Relaxed structures from a DFT study of these cases:
- an O vacancy with added H near the interface of Si4O5N2 on Si(001)
- an O vacancy near the interface of Si4O5N2 on Si(001)

They can include metastable forms and reference structures, such as a clean host or a free molecule. Learned potentials proposed many of the starting structures, and made any amorphous part.

A periodic cell (H7N22O53Si154, charge +1), relaxed in r2SCAN:
236
Lattice="11.5491 0 0 0 11.5491 0 -0.5436 -0.5228 28.8671" pbc="T T T"
O 10.904 7.299 0.158
O 3.304 11.327 0.325
O 0.396 11.352 0.296
Si 10.302 11.418 0.495
Si 9.291 3.844 0.564
O 5.148 6.028 0.588
Si 4.57 7.539 0.65
Si 4.946 11.259 0.623
Si 2.183 3.561 0.656
Si 5.184 3.286 0.825
Si 9.463 7.452 1.004
Si 2.271 7.588 1.012
Si 1.845 11.353 1.118
Si 9.563 1.79 1.806
O 5.557 8.075 1.833
Si 5.471 5.239 2.031
Si 1.792 5.528 2.023
Si 9.556 9.582 1.96
Si 5.487 1.461 2.133
Si 1.837 1.827 2.231
Si 9.384 5.516 2.224
Si 5.539 9.666 2.28
Si 1.82 9.423 2.374
Si 7.587 1.72 3.257
Si 11.355 1.858 3.409
Si 7.393 5.602 3.41
Si 11.407 5.559 3.429
Si 7.62 9.652 3.385
Si 3.651 5.561 3.502
Si 11.344 9.455 3.512
Si 3.699 1.724 3.627
Si 3.694 9.566 3.732
Si 7.504 3.648 4.728
Si 7.506 7.607 4.696
Si 7.589 -0.066 4.814
Si 11.365 7.499 4.811
Si 11.372 11.447 4.781
Si 3.706 3.686 4.911
Si 11.387 3.701 4.858
Si 3.705 7.514 4.868
Si 3.649 11.446 5.047
Si 9.415 7.531 6.129
Si 9.486 -0.108 6.186
Si 1.757 3.679 6.236
Si 5.653 3.669 6.209
Si 9.423 3.698 6.157
Si 1.747 7.535 6.186
Si 5.649 7.553 6.176
Si 5.666 11.424 6.216
Si 1.679 11.433 6.253
Si 5.661 5.624 7.543
Si 9.431 5.628 7.532
Si 1.728 9.475 7.538
Si 5.632 9.477 7.543
Si 9.458 9.477 7.501
Si 1.744 1.776 7.615
Si 5.639 1.764 7.588
Si 9.468 1.79 7.564
Si 1.76 5.627 7.575
Si 3.702 1.75 8.927
Si 7.551 1.755 8.936
Si 3.716 5.631 8.912
Si 7.547 5.628 8.939
Si 11.367 5.63 8.918
Si 3.673 9.494 8.873
Si 7.553 9.486 8.898
Si 11.37 9.484 8.896
Si -0.17 1.775 8.952
Si -0.158 -0.165 10.306
Si 3.702 -0.173 10.293
Si 7.543 -0.166 10.31
Si -0.157 3.693 10.283
Si 3.708 3.679 10.263
Si 7.538 3.679 10.264
Si -0.156 7.586 10.263
Si 3.686 7.591 10.255
Si 7.551 7.581 10.268
Si 9.454 3.635 11.602
Si 1.787 3.657 11.628
Si 5.627 3.689 11.63
Si 1.766 7.558 11.645
Si 9.48 7.606 11.617
Si 5.614 7.662 11.609
Si 1.79 -0.182 11.667
Si 5.612 -0.161 11.686
Si 9.467 -0.165 11.675
Si 9.504 5.607 12.818
Si 5.583 5.7 12.85
Si 1.78 1.741 13.032
Si 5.609 1.773 13.032
Si 9.45 1.754 13.042
Si 1.779 5.588 12.956
Si 1.832 9.459 13.068
Si 5.659 9.509 13.132
Si 9.463 9.486 13.072
Si 7.568 5.775 14.051
Si -0.205 5.422 14.233
Si 3.729 5.684 14.288
Si -0.162 1.635 14.386
Si 3.699 1.799 14.418
Si 7.521 1.753 14.424
Si -0.13 9.419 14.376
Si 3.738 9.469 14.52
Si 7.603 9.601 14.558
Si 7.377 3.906 15.355
Si -0.076 7.362 15.497
Si 7.605 7.503 15.647
Si 3.65 3.805 15.697
Si -0.19 -0.266 15.814
Si 3.743 -0.097 15.816
Si -0.219 3.529 15.753
Si 3.777 7.483 15.853
Si 7.618 -0.012 16.079
Si 9.141 3.771 16.795
Si 5.621 4.452 16.821
Si 1.732 6.89 16.898
Si 9.608 7.148 16.858
Si 1.744 0.172 17.007
H 1.708 1.669 16.995
Si 1.746 4.346 17.003
Si 5.798 6.798 16.95
Si 5.565 -0.027 17.332
H 10.793 5.193 17.329
Si 9.661 -0.051 17.48
N 9.797 5.345 17.549
O 8.31 2.777 17.847
O 1.357 7.863 18.177
O 5.336 10.127 18.23
N 5.619 1.366 18.444
O 6.04 3.972 18.371
O 10.208 1.109 18.535
O 2.026 3.651 18.466
O 6.309 6.962 18.503
N 9.836 7.649 18.504
O 9.446 10.223 18.468
Si 6.877 2.606 18.644
Si 9.935 6.079 19.202
Si 1.806 -0.036 19.341
Si 9.367 8.969 19.48
N 3.519 -0.084 19.622
Si 1.749 8.407 19.649
O 3.36 8.69 19.553
Si 4.385 9.955 19.563
Si 4.489 1.349 19.804
N 0.995 1.5 19.92
Si 7.147 7.04 19.889
Si 10.822 1.33 20.043
Si 1.863 3.047 19.968
N 7.777 8.655 20.029
N 1.123 10.014 20.02
O 7.367 2.32 20.144
N 8.513 5.906 20.122
N 3.416 2.558 20.576
O 1.237 7.14 20.612
O 1.11 4.34 20.738
Si 0.249 5.777 20.703
O 7.492 -0.307 20.805
O 10.334 9.057 20.821
O 5.365 9.686 20.82
O 10.571 0.014 20.936
O 10.089 2.514 20.885
H 6.143 6.771 20.917
Si 6.968 9.734 21.081
Si -0.12 10.222 21.203
Si 6.994 1.178 21.261
N 5.309 1.186 21.354
Si 8.95 5.622 21.774
N 10.681 5.861 22.038
H 2.827 0.56 22.091
Si 3.817 1.64 22.087
O 8.551 4.133 22.246
Si 9.208 2.658 22.275
O 7.963 1.623 22.474
O 8.027 6.69 22.549
O 7.281 9.269 22.609
O 0.559 10.393 22.666
Si 7.185 7.819 23.335
O 5.6 7.435 23.369
O 10.155 2.446 23.553
O 3.907 2.07 23.655
H 1.218 4.721 23.742
Si 10.933 6.165 23.728
O 10.779 7.753 24.06
Si 1.005 10.902 24.174
N 0.834 5.467 24.308
O 3.201 8.103 24.34
O 2.513 -0.063 24.38
H 7.052 4.373 24.351
O 9.608 5.542 24.449
O 0.046 0.568 24.616
Si 4.677 7.522 24.698
Si 3.568 1.054 24.929
Si 10.476 1.678 24.941
N 7.808 7.754 24.925
N 0.858 9.493 25.124
N 7.081 4.961 25.172
Si 8.355 6.091 25.328
Si 10.884 8.764 25.337
O 4.913 0.297 25.416
O 4.574 6.039 25.383
O 9.769 9.925 25.417
Si 2.175 8.511 25.55
O 9.2 0.933 25.601
N 5.356 8.634 25.822
O 11.001 2.8 25.964
Si 1.331 5.555 25.966
Si 7.038 8.843 26.043
N 7.259 10.564 26.023
O 3.012 1.956 26.147
Si 5.708 5.155 26.174
O 1.789 7.083 26.215
Si 8.888 11.025 26.24
O 2.458 4.475 26.391
Si 5.923 -0.064 26.654
O 10.86 7.92 26.709
O 2.936 9.391 26.66
N 5.079 3.68 26.797
N 8.851 6.163 26.947
Si 3.385 3.296 27.021
N -0.015 5.262 27.005
Si 4.434 9.118 27.175
O 6.487 1.312 27.302
Si -0.408 3.621 27.344
O 6.275 6.048 27.418
Si 10.442 6.518 27.423
O 7.438 8.392 27.558
O 9.224 11.012 27.83
Si 6.066 2.763 27.931
N 5.086 10.555 27.876
Si 7.608 6.805 27.955
O 0.707 2.84 28.202
O 4.362 7.903 28.221
O 9.865 3.589 28.3
O 7.412 3.463 28.492
H 1.203 7.307 28.525
N 3.176 2.994 28.734

A periodic cell (H7N22O53Si154, net moment 1 μB), relaxed in r2SCAN:
236
Lattice="11.5491 0 0 0 11.5491 0 -0.5436 -0.5228 28.8671" pbc="T T T"
O 10.911 7.295 0.146
O 0.404 11.347 0.282
O 3.309 11.322 0.313
Si 10.31 11.414 0.489
Si 2.191 3.558 0.649
Si 9.299 3.839 0.556
O 5.153 6.024 0.579
Si 4.575 7.535 0.641
Si 4.951 11.256 0.618
Si 5.19 3.282 0.82
Si 9.472 7.448 0.997
Si 2.278 7.583 1.008
Si 1.851 11.348 1.11
Si 9.569 1.785 1.798
O 5.568 8.073 1.816
Si 5.478 5.235 2.025
Si 1.799 5.522 2.018
Si 9.564 9.578 1.954
Si 5.493 1.457 2.125
Si 1.843 1.823 2.222
Si 9.391 5.512 2.216
Si 5.547 9.662 2.272
Si 1.828 9.42 2.368
Si 7.595 1.715 3.25
Si 11.362 1.852 3.402
Si 7.401 5.598 3.403
Si 11.413 5.554 3.422
Si 7.628 9.647 3.379
Si 3.659 5.556 3.497
Si 11.351 9.45 3.506
Si 3.705 1.72 3.62
Si 3.702 9.561 3.725
Si 7.51 3.643 4.723
Si 7.514 7.602 4.693
Si 7.598 -0.071 4.808
Si 11.372 7.494 4.807
Si 11.38 11.442 4.777
Si 3.713 3.68 4.906
Si 11.393 3.696 4.851
Si 3.713 7.509 4.864
Si 3.658 11.441 5.04
Si 9.424 7.525 6.127
Si 1.762 3.675 6.23
Si 5.66 3.664 6.205
Si 9.429 3.693 6.153
Si 1.754 7.529 6.183
Si 5.658 7.548 6.172
Si 1.687 11.427 6.248
Si 5.675 11.419 6.21
Si 9.494 11.435 6.182
Si 5.668 5.618 7.539
Si 9.44 5.622 7.529
Si 1.736 9.469 7.534
Si 5.639 9.473 7.538
Si 9.466 9.471 7.497
Si 1.75 1.772 7.608
Si 5.647 1.759 7.582
Si 9.475 1.785 7.559
Si 1.766 5.621 7.57
Si 3.709 1.744 8.92
Si 7.559 1.749 8.932
Si -0.163 1.77 8.948
Si 3.723 5.624 8.908
Si 7.554 5.623 8.937
Si 11.375 5.624 8.916
Si 3.682 9.488 8.871
Si 7.561 9.482 8.894
Si 11.379 9.479 8.895
Si -0.152 -0.169 10.306
Si 3.709 -0.177 10.289
Si 7.551 -0.173 10.307
Si -0.148 3.687 10.282
Si 3.715 3.671 10.259
Si 7.547 3.673 10.261
Si -0.148 7.58 10.262
Si 3.694 7.584 10.253
Si 7.559 7.576 10.265
Si 9.462 3.633 11.601
Si 1.796 3.651 11.623
Si 5.634 3.683 11.623
Si 1.776 7.55 11.639
Si 9.486 7.601 11.614
Si 5.621 7.655 11.603
Si 1.799 -0.186 11.666
Si 5.617 -0.168 11.68
Si 9.475 -0.17 11.677
Si 9.512 5.605 12.819
Si 5.591 5.692 12.843
Si 1.79 1.737 13.032
Si 5.614 1.767 13.023
Si 9.459 1.75 13.044
Si 1.784 5.581 12.951
Si 1.841 9.451 13.06
Si 5.663 9.504 13.122
Si 9.469 9.48 13.076
Si 7.57 5.771 14.049
Si -0.191 5.418 14.232
Si 3.735 5.676 14.283
Si -0.153 1.641 14.39
Si 3.712 1.8 14.416
Si 7.527 1.754 14.42
Si -0.121 9.409 14.378
Si 3.743 9.456 14.514
Si 7.603 9.59 14.558
Si 7.392 3.905 15.355
Si -0.074 7.354 15.498
Si 7.607 7.491 15.644
Si 3.665 3.801 15.702
Si -0.187 -0.269 15.807
Si 3.752 -0.104 15.805
Si -0.199 3.538 15.757
Si 3.774 7.472 15.853
Si 7.627 -0.021 16.068
Si 9.155 3.767 16.787
Si 5.64 4.449 16.811
Si 9.602 7.164 16.839
Si 5.803 6.788 16.936
Si 1.729 6.869 16.883
Si 1.751 0.17 16.993
H 1.713 1.666 16.992
Si 1.747 4.362 16.983
Si 5.575 -0.033 17.321
H 10.794 5.202 17.325
Si 9.666 -0.052 17.469
N 9.793 5.343 17.544
O 8.318 2.777 17.849
O 1.371 7.872 18.157
O 5.344 10.127 18.23
N 5.63 1.359 18.44
O 2.038 3.648 18.447
O 6.043 3.967 18.37
O 10.212 1.106 18.532
O 6.298 6.97 18.498
N 9.841 7.651 18.496
O 9.451 10.233 18.476
Si 6.885 2.606 18.636
Si 9.934 6.078 19.181
Si 1.81 -0.036 19.324
Si 9.373 8.968 19.471
N 3.523 -0.084 19.619
Si 1.752 8.406 19.63
O 3.365 8.69 19.56
Si 4.389 9.954 19.558
Si 4.495 1.348 19.792
N 1.001 1.501 19.91
Si 1.868 3.05 19.945
Si 7.148 7.04 19.873
Si 10.829 1.33 20.033
N 7.783 8.654 20.023
N 1.125 10.015 20.007
O 7.37 2.321 20.142
N 8.512 5.906 20.112
N 3.42 2.559 20.566
O 1.236 7.141 20.597
O 1.115 4.341 20.723
Si 0.247 5.777 20.677
O 7.498 -0.308 20.807
O 10.336 9.059 20.818
O 5.369 9.687 20.818
O 10.582 0.02 20.939
O 10.094 2.513 20.879
H 6.154 6.774 20.913
Si 6.973 9.731 21.072
Si -0.114 10.221 21.19
N 5.311 1.184 21.349
Si 6.995 1.178 21.254
Si 8.955 5.62 21.756
N 10.686 5.858 22.025
H 2.824 0.563 22.084
Si 3.816 1.64 22.072
O 8.558 4.133 22.242
Si 9.21 2.656 22.264
O 7.963 1.625 22.47
O 8.037 6.681 22.551
O 7.285 9.265 22.603
O 0.568 10.385 22.657
Si 7.192 7.814 23.324
O 5.607 7.428 23.362
O 10.156 2.44 23.545
O 3.908 2.068 23.644
H 1.282 4.785 23.699
Si 10.938 6.162 23.711
O 10.779 7.751 24.045
Si 1.01 10.896 24.161
H 7.059 4.374 24.339
N 0.839 5.466 24.3
O 3.206 8.095 24.332
O 2.518 -0.068 24.374
O 9.622 5.539 24.45
O 0.051 0.561 24.608
Si 4.684 7.518 24.69
Si 3.573 1.052 24.916
Si 10.482 1.672 24.93
N 7.812 7.751 24.917
N 0.863 9.486 25.114
N 7.089 4.957 25.163
Si 8.363 6.089 25.318
Si 10.889 8.758 25.322
O 4.918 0.294 25.406
O 4.581 6.034 25.375
O 9.774 9.92 25.409
Si 2.179 8.506 25.542
O 9.206 0.927 25.594
N 5.361 8.631 25.813
O 11.007 2.791 25.957
Si 1.337 5.551 25.956
Si 7.043 8.839 26.034
N 7.264 10.56 26.015
O 3.019 1.953 26.137
Si 5.716 5.15 26.166
O 1.799 7.078 26.212
Si 8.893 11.02 26.233
O 2.466 4.471 26.381
Si 5.927 -0.068 26.645
O 2.941 9.389 26.648
O 10.866 7.912 26.694
N 5.086 3.676 26.788
N 8.855 6.16 26.938
Si 3.392 3.293 27.013
N -0.01 5.257 26.991
Si 4.437 9.114 27.167
O 6.491 1.308 27.292
Si -0.401 3.616 27.334
O 6.282 6.044 27.41
Si 10.447 6.513 27.412
O 7.441 8.388 27.549
O 9.23 11.005 27.822
Si 6.072 2.758 27.925
Si 7.615 6.802 27.949
N 5.091 10.55 27.867
O 0.718 2.84 28.191
O 4.362 7.896 28.208
O 9.873 3.584 28.29
O 7.421 3.457 28.479
H 1.212 7.301 28.52
N 3.184 2.991 28.725

A periodic cell (H7N22O53Si154, charge -1), relaxed in r2SCAN:
236
Lattice="11.5491 0 0 0 11.5491 0 -0.5436 -0.5228 28.8671" pbc="T T T"
O 10.905 7.296 0.129
O 3.309 11.326 0.324
O 0.406 11.35 0.288
Si 10.31 11.408 0.493
Si 9.296 3.835 0.551
O 5.154 6.031 0.585
Si 4.573 7.541 0.648
Si 4.952 11.259 0.623
Si 2.172 3.571 0.657
Si 5.18 3.292 0.829
Si 9.474 7.45 0.991
Si 2.277 7.59 1.017
Si 1.851 11.354 1.118
Si 9.577 1.786 1.799
O 5.576 8.081 1.815
Si 5.485 5.244 2.03
Si 1.799 5.531 2.028
Si 9.575 9.576 1.96
Si 5.498 1.463 2.126
Si 1.845 1.83 2.228
Si 9.403 5.513 2.209
Si 5.556 9.669 2.276
Si 1.836 9.428 2.378
Si 7.604 1.723 3.249
Si 11.368 1.856 3.409
Si 7.415 5.604 3.4
Si 11.419 5.562 3.43
Si 7.639 9.653 3.382
Si 3.669 5.564 3.5
Si 11.362 9.456 3.516
Si 3.714 1.727 3.621
Si 3.715 9.57 3.731
Si 7.53 3.651 4.72
Si 7.534 7.607 4.692
Si 7.618 -0.061 4.805
Si 11.389 7.501 4.815
Si 11.399 11.449 4.785
Si 3.733 3.688 4.906
Si 11.41 3.701 4.855
Si 3.733 7.517 4.866
Si 3.678 11.452 5.043
Si 9.441 7.534 6.131
Si 9.512 -0.102 6.185
Si 1.785 3.682 6.23
Si 5.684 3.676 6.202
Si 9.448 3.701 6.154
Si 1.778 7.537 6.184
Si 5.681 7.558 6.172
Si 5.7 11.435 6.209
Si 1.713 -0.113 6.256
Si 5.699 5.628 7.54
Si 9.461 5.629 7.53
Si 1.776 9.476 7.539
Si 5.679 9.489 7.532
Si 9.493 9.482 7.5
Si 1.782 1.784 7.614
Si 5.682 1.775 7.584
Si 9.502 1.797 7.563
Si 1.795 5.628 7.569
Si -0.132 1.782 8.949
Si 3.748 1.765 8.922
Si 7.591 1.765 8.939
Si -0.146 5.632 8.909
Si 3.754 5.637 8.905
Si 7.582 5.633 8.943
Si -0.135 9.489 8.886
Si 3.734 9.502 8.869
Si 7.593 9.495 8.902
Si -0.117 7.589 10.247
Si 3.765 7.596 10.246
Si -0.111 -0.161 10.298
Si 3.763 -0.157 10.282
Si 7.595 -0.154 10.313
Si -0.117 3.7 10.281
Si 3.76 3.692 10.267
Si 7.584 3.687 10.273
Si 7.599 7.587 10.27
Si 1.849 -0.16 11.645
Si 1.832 3.671 11.621
Si 5.676 3.698 11.647
Si 9.502 3.652 11.613
Si 1.828 7.588 11.592
Si 5.68 7.647 11.635
Si 9.53 7.629 11.614
Si 5.663 -0.162 11.687
Si 9.526 -0.171 11.675
Si 9.569 5.636 12.817
Si 1.877 5.637 12.898
Si 5.712 5.687 12.908
Si 1.822 1.751 13.031
Si 5.667 1.774 13.035
Si 9.506 1.752 13.033
Si 1.866 9.476 13.027
Si 5.746 9.509 13.13
Si 9.454 9.494 13.091
Si -0.082 5.544 14.163
Si 7.7 5.756 14.159
Si 3.799 5.676 14.268
Si -0.092 9.476 14.339
Si -0.116 1.707 14.399
Si 3.747 1.798 14.417
Si 7.586 1.763 14.408
Si 3.777 9.437 14.456
Si 7.618 9.741 14.614
Si 7.677 3.845 15.461
Si 0.001 7.449 15.489
Si 0.01 3.7 15.648
Si 7.711 7.612 15.617
Si 3.797 3.807 15.698
Si -0.236 -0.226 15.807
Si 3.677 -0.153 15.758
Si 3.854 7.476 15.826
Si 7.531 0.373 16.388
Si 5.819 4.436 16.741
Si 9.574 4.004 16.829
Si 5.909 6.798 16.879
Si 1.811 6.888 16.863
Si 9.696 7.225 16.87
Si 1.709 0.156 16.994
H 1.742 1.651 17.022
Si 1.891 4.371 16.981
Si 5.364 -0.124 17.372
O 7.519 1.844 17.369
Si 9.589 -0.069 17.496
N 9.725 5.584 17.466
H 9.505 3.185 18.047
O 1.407 7.817 18.167
O 6.07 3.875 18.297
O 5.106 10.05 18.29
N 5.198 1.277 18.48
Si 6.554 2.345 18.53
O 1.998 3.643 18.464
O 6.278 6.946 18.476
N 9.909 7.737 18.542
O 9.392 10.252 18.543
O 10.11 1.096 18.561
Si 9.91 6.09 19.084
Si 1.683 -0.094 19.336
Si 9.325 8.975 19.518
Si 1.641 8.357 19.663
O 3.25 8.612 19.741
Si 4.244 9.887 19.679
N 3.334 -0.193 19.816
Si 4.266 1.255 19.896
N 0.905 1.475 19.891
Si 7.122 7.02 19.851
Si 10.738 1.321 20.043
O 7.229 2.195 19.994
Si 1.768 3.026 19.953
N 7.715 8.644 20.024
N 0.957 9.96 19.976
N 8.504 5.932 20.085
N 3.282 2.534 20.646
Si 0.146 5.736 20.645
O 1.125 7.105 20.622
O 1.021 4.307 20.726
O 7.39 -0.332 20.82
O 10.007 2.515 20.879
H 6.127 6.73 20.887
O 10.201 9.081 20.933
O 5.295 9.64 20.883
O 10.518 0.037 20.999
Si 6.904 9.701 21.084
Si 6.876 1.163 21.21
Si -0.208 10.214 21.22
N 5.192 1.166 21.401
Si 8.911 5.62 21.717
N 10.628 5.829 22.025
H 2.72 0.604 22.214
Si 3.723 1.667 22.155
Si 9.115 2.661 22.247
O 8.482 4.145 22.228
O 7.844 1.659 22.409
O 8.007 6.661 22.565
O 7.249 9.251 22.618
O 0.554 10.379 22.657
Si 7.165 7.798 23.322
O 5.578 7.409 23.373
O 10.038 2.422 23.548
H 1.463 5.132 23.613
O 3.856 2.103 23.724
Si 10.896 6.151 23.693
O 10.722 7.752 24.012
Si 0.978 10.891 24.16
H 7.025 4.384 24.329
N 0.803 5.469 24.301
O 3.177 8.083 24.343
O 2.477 -0.072 24.438
O 9.615 5.526 24.486
O 0.001 0.554 24.583
Si 4.659 7.512 24.696
Si 10.433 1.665 24.914
N 7.782 7.739 24.924
Si 3.535 1.052 24.965
N 0.831 9.472 25.11
N 7.066 4.945 25.169
Si 8.339 6.081 25.319
Si 10.854 8.742 25.294
O 4.892 0.295 25.426
O 4.557 6.029 25.389
O 9.746 9.91 25.407
O 9.179 0.919 25.62
Si 2.15 8.5 25.553
N 5.334 8.63 25.817
O 10.992 2.77 25.944
Si 1.315 5.549 25.949
Si 7.018 8.831 26.035
N 7.243 10.553 26.026
O 2.994 1.933 26.208
Si 5.696 5.146 26.171
O 1.798 7.069 26.237
Si 8.874 11.006 26.241
O 2.447 4.47 26.384
Si 5.911 -0.07 26.652
O 10.842 7.89 26.664
O 2.914 9.391 26.655
N 5.066 3.674 26.798
N 8.826 6.149 26.945
Si 3.372 3.299 27.032
N -0.037 5.245 26.971
Si 4.413 9.118 27.168
O 6.477 1.305 27.305
Si -0.417 3.602 27.315
O 6.261 6.039 27.418
Si 10.423 6.5 27.394
O 7.416 8.383 27.553
O 9.222 10.98 27.83
Si 6.055 2.758 27.931
N 5.076 10.549 27.872
Si 7.595 6.798 27.953
O 0.703 2.849 28.196
O 4.345 7.903 28.214
O 9.851 3.565 28.265
O 7.403 3.453 28.497
H 1.205 7.305 28.531
N 3.169 3.014 28.748

A periodic cell (H7N22O53Si154, charge -1), relaxed in r2SCAN:
236
Lattice="11.5491 0 0 0 11.5491 0 -0.5436 -0.5228 28.8671" pbc="T T T"
O 10.894 7.284 0.155
O 3.302 11.332 0.34
O 0.396 11.354 0.3
Si 9.29 3.831 0.542
Si 10.302 11.407 0.52
O 5.129 6.032 0.588
Si 4.945 11.266 0.64
Si 2.168 3.564 0.669
Si 4.556 7.544 0.66
Si 5.17 3.285 0.832
Si 9.46 7.451 1.011
Si 2.262 7.593 1.033
Si 1.843 11.358 1.13
Si 9.572 1.792 1.806
O 5.565 8.079 1.824
Si 5.471 5.242 2.029
Si 1.796 5.531 2.035
Si 9.57 9.576 1.976
Si 5.496 1.466 2.138
Si 1.839 1.832 2.241
Si 9.4 5.506 2.21
Si 5.551 9.669 2.281
Si 1.828 9.433 2.391
Si 7.602 1.73 3.253
Si 11.36 1.865 3.415
Si 7.408 5.602 3.395
Si 11.414 5.564 3.433
Si 7.633 9.656 3.387
Si 3.664 5.569 3.506
Si 11.356 9.46 3.527
Si 3.71 1.734 3.629
Si 3.711 9.576 3.737
Si 7.525 3.657 4.721
Si 7.53 7.608 4.689
Si 7.617 -0.055 4.803
Si 11.384 7.504 4.819
Si 11.39 11.457 4.786
Si 3.728 3.694 4.912
Si 11.404 3.708 4.86
Si 3.729 7.523 4.868
Si 3.674 -0.09 5.047
Si 9.435 7.541 6.131
Si 1.704 -0.103 6.249
Si 5.701 -0.103 6.201
Si 9.506 -0.094 6.186
Si 1.779 3.69 6.231
Si 5.681 3.683 6.202
Si 9.441 3.71 6.155
Si 1.774 7.545 6.185
Si 5.678 7.566 6.17
Si 5.697 5.638 7.535
Si 9.456 5.637 7.53
Si 1.767 9.49 7.532
Si 5.679 9.505 7.522
Si 9.487 9.492 7.498
Si 1.774 1.79 7.61
Si 5.683 1.781 7.578
Si 9.497 1.805 7.563
Si 1.792 5.636 7.568
Si 3.73 9.533 8.849
Si -0.138 1.791 8.948
Si 3.745 1.768 8.903
Si 7.588 1.774 8.938
Si -0.15 5.645 8.905
Si 3.753 5.648 8.896
Si 7.577 5.645 8.94
Si -0.141 9.502 8.882
Si 7.586 9.509 8.898
Si 3.76 3.689 10.239
Si -0.121 7.603 10.24
Si 3.765 7.627 10.208
Si -0.117 -0.15 10.298
Si 3.756 -0.137 10.281
Si 7.589 -0.143 10.315
Si -0.12 3.713 10.275
Si 7.579 3.698 10.268
Si 7.592 7.601 10.261
Si 1.842 -0.137 11.648
Si 1.842 3.681 11.594
Si 5.662 3.691 11.629
Si 9.498 3.671 11.605
Si 1.843 7.624 11.555
Si 9.523 7.648 11.604
Si 5.661 7.67 11.609
Si 9.52 -0.16 11.677
Si 5.656 -0.146 11.69
Si 1.919 5.666 12.828
Si 9.555 5.658 12.806
Si 5.662 5.694 12.85
Si 1.814 1.782 13.031
Si 9.503 1.772 13.024
Si 1.869 9.49 13.018
Si 5.675 1.787 13.051
Si 5.739 9.518 13.12
Si 9.451 9.505 13.093
Si -0.026 5.602 14.065
Si 7.628 5.765 14.082
Si 3.789 5.682 14.267
Si -0.087 9.502 14.334
Si -0.131 1.768 14.398
Si 3.741 1.808 14.415
Si 7.607 1.783 14.429
Si 3.776 9.436 14.455
Si 7.604 9.754 14.608
Si 7.654 3.893 15.437
Si 0.006 7.457 15.454
Si -0.004 3.808 15.586
Si 7.651 7.599 15.553
Si 3.693 -0.148 15.747
Si 3.772 3.809 15.704
Si -0.208 -0.179 15.774
Si 3.841 7.476 15.841
Si 7.579 0.392 16.414
Si 9.583 4.578 16.579
Si 5.802 4.429 16.737
Si 9.632 6.989 16.651
Si 5.902 6.779 16.895
Si 1.785 6.873 16.867
Si 1.729 0.141 16.999
Si 1.855 4.365 16.991
H 1.782 1.633 17.069
Si 5.404 -0.124 17.34
O 7.621 1.877 17.394
Si 9.644 -0.179 17.464
O 1.375 7.764 18.196
O 5.152 10.026 18.226
O 6.071 3.858 18.286
N 9.705 4.389 18.285
O 9.666 9.965 18.319
N 9.773 7.295 18.391
N 5.249 1.261 18.463
Si 6.596 2.345 18.525
O 1.917 3.613 18.471
O 6.297 6.858 18.496
O 10.056 0.983 18.59
H 9.536 3.504 18.746
Si 9.864 5.788 19.237
Si 1.717 -0.156 19.339
Si 9.42 8.722 19.328
Si 4.303 9.841 19.621
Si 1.704 8.285 19.682
O 3.317 8.551 19.686
N 3.383 -0.242 19.77
Si 4.291 1.222 19.863
N 0.893 1.392 19.91
Si 7.144 7.003 19.867
N 7.796 8.62 19.892
O 7.243 2.204 20.006
Si 1.737 2.974 19.962
N 1.045 9.892 19.997
Si 10.729 1.188 20.061
N 8.466 5.916 20.245
N 3.273 2.473 20.616
O 7.434 -0.346 20.748
Si 0.153 5.699 20.724
O 1.187 7.041 20.66
O 10.324 8.859 20.734
O 1.015 4.244 20.782
O 5.385 9.592 20.799
O 10.001 2.382 20.903
H 6.141 6.863 20.928
O 10.49 -0.139 20.954
Si 7 9.664 20.983
Si 6.891 1.129 21.188
Si -0.191 10.065 21.17
N 5.207 1.129 21.373
Si 8.905 5.58 21.841
Si 3.728 1.606 22.124
N 10.635 5.805 22.113
H 2.751 0.518 22.179
Si 9.119 2.582 22.273
O 8.516 4.073 22.28
O 7.839 1.59 22.419
O 7.346 9.185 22.515
O 0.508 10.27 22.648
O 7.965 6.559 22.713
Si 7.164 7.802 23.337
O 5.562 7.483 23.385
O 10.046 2.362 23.567
O 3.84 2.056 23.691
H 1.504 5.225 23.661
Si 10.898 6.145 23.764
O 10.684 7.747 24.051
Si 0.961 10.834 24.135
O 2.456 -0.104 24.412
H 7.018 4.394 24.354
N 0.818 5.488 24.356
O 3.157 8.082 24.373
O -0.012 0.496 24.564
O 9.625 5.511 24.56
Si 4.649 7.532 24.715
Si 3.51 1.026 24.947
Si 10.454 1.627 24.935
N 7.765 7.761 24.949
N 0.818 9.448 25.129
N 7.06 4.951 25.197
Si 8.325 6.094 25.342
Si 10.839 8.734 25.332
O 4.867 0.279 25.43
O 4.558 6.04 25.387
O 9.734 9.901 25.453
Si 2.139 8.494 25.59
O 9.197 0.913 25.668
N 5.317 8.645 25.841
O 11.041 2.741 25.941
Si 1.317 5.556 26.002
N 7.231 10.563 26.039
Si 7 8.843 26.062
O 2.979 1.933 26.18
Si 5.685 5.155 26.187
O 1.814 7.07 26.301
Si 8.863 11.002 26.276
O 2.443 4.47 26.422
Si 5.894 -0.062 26.658
O 10.847 7.877 26.699
O 2.898 9.41 26.675
N 5.055 3.677 26.803
Si 3.365 3.282 27.034
N -0.049 5.234 26.998
N 8.806 6.167 26.971
Si 4.396 9.133 27.189
O 6.465 1.316 27.297
Si -0.421 3.582 27.315
O 6.241 6.05 27.436
Si 10.408 6.49 27.422
O 7.391 8.396 27.582
Si 6.043 2.762 27.936
N 5.065 10.563 27.887
O 9.192 10.969 27.865
Si 7.573 6.81 27.978
O 0.681 2.839 28.224
O 9.817 3.526 28.222
O 4.326 7.915 28.232
O 7.381 3.463 28.515
H 1.183 7.315 28.553
N 3.159 2.988 28.747
